{"compound": "a-InGaZnO4 cooled at a rate of 3 × 10¹² K/s", "system": "H atom (neighbours Ga at 1.67 Å (which has 3 O), In at 2.04 Å (5 O), In at 2.40 Å (5 O); nearest O at 2.52 and 2.59 Å) at an O vacancy holding two H (charge +2; as one H on metal and a hydroxyl; the missing O was bonded to 2 In and 1 Ga; nearest metals Ga at 1.9 Å, In at 2.0 Å, In at 2.3 Å, Ga at 3.3 Å and Zn at 3.6 Å)", "method": "HSE06 on r2SCAN geometries", "remark": "such values missed their lab check, which had only other elements; a learned potential made the glass", "²H quadrupole coupling constant C_Q [MHz]": 0.061, "quadrupole asymmetry parameter η": 0.46}